PtPdSi (I-4m2, no. 119), neutral interstitial oxygen, under +3% of biaxial strain in the (001) plane, 24-atom cell, from the pure elements | GGA-PBE (remark: doubtful: it includes the strain energy of another functional's geometry) | E_form 0.75 eV
In2GaP3 (P3m1, no. 156), neutral indium vacancy defect (site 1 of 2), 24-atom cell, from the pure elements | GGA-PBEsol (remark: doubtful) | E_form 3.81 eV
ordered In0.5Al0.5P0.5Sb0.5 (Pmm2, no. 25), neutral indium-on-antimony antisite, 32-atom cell, from the pure elements | GGA-PBEsol | E_form 1.49 eV
LuPdIn (P31m), neutral Pd-on-Lu antisite, 27-atom cell, from the pure elements | PET-OMAD-S (machine-learned potential) | E_form 1.50 eV